DFT results

## ferroelectric orthorhombic HfO$_2$, W substituting for Hf, charge -2, spin 1, about C1 symmetry, nucleus: O with 3 Hf at 2.02 to 2.76 Å and 1 W at 2.09 Å, 2.09 Å from the atom with the most spin
hybrid DFT (HSE06) results
remark: this charge is never the stable one; the electron may be partly the host's own
PAW-sphere p spin population of the atom: 0.013 electrons